r2SCAN+rVV10 run on beta-GaTe finished: crystal density = 5.36 g/cm^3, ΔE vs. competing phases = -83 meV/atom [experiment: GaTe (monoclinic, C2/m): density = 5.44 g/cm³]
DFT (r2SCAN) run on magnesium palladium gallium boride MgPd6GaB (F-43m) finished: total magnetic moment per atom = 0.00 μB/atom